formula, system, functional, remark, shortest bond length Ga-N [Å], longest bond length Ga-N [Å], bond length Ga-N (to the adsorbate) [Å]
bare GaN(10-10) surface, "surface Ga atom (bonded to 3 N, and to N of the adsorbate; level with the adsorbate-free surface's top heavy atom) beside intact adsorbed SiH3(NiPr2), coverage 1.01 × 10¹⁴ cm⁻²", r2SCAN+rVV10, "at best metastable, as a reacted form is lower", 1.85, 1.95, 2.29